compound & case & theory & E_vac − E_VBM (DD-RSH-CAM, lowest-energy surface) [eV] & EA (DD-RSH-CAM) [eV] \\
\hline
beta-NaN3 & (01-12) surface & DD-RSH-CAM, with the vacuum from r2SCAN+rVV10 & 7.43 & -0.67 \\